Computed values

Bi7As9O24 (P1), (010) surface | r2SCAN | surface formation energy 0.11 J m⁻²
K9Cs3B24O40Br4(021) (Cm, #8) | r2SCAN | surface formation energy 0.53 J m⁻²
SnFeZr (F-43m, #216) | r2SCAN | atomic volume 20.6 Å³ per atom
Mg4CaSe4S (I4/m, #87) | HSE06 with spin-orbit coupling | theoretical Eg 3.01 eV
TiMnBa2O6 (R3m, #160) | r2SCAN | bulk modulus K 131 GPa
Hf10B5Se6 (P-3m1, #164) | r2SCAN | atomic volume 17.9 Å³ per atom
Sr3BSbN2 (Pm-3m), (110) surface | r2SCAN+rVV10 | surface formation energy 1.03 J m⁻²
CaHf2B6 (P6/mmm) | r2SCAN | surface energy γ of the lowest-energy face in its most stable termination 1.40 J m⁻² | electron work function for the energetically most favorable surface orientation and termination 4.06 eV
InCd2CuSe4(10-1) (Cm, #8) | r2SCAN+rVV10 | surface formation energy 0.51 J m⁻²
Hf4N5 (I4/m) | r2SCAN | atomic volume 12.6 Å³ per atom
Zn8Ge6IrNbO24 (P-1, #2) | r2SCANh | theoretical Eg 2.16 eV
Ti7O11N2 (C2/m, #12) | HSE06 | atomic volume 11.3 Å³ per atom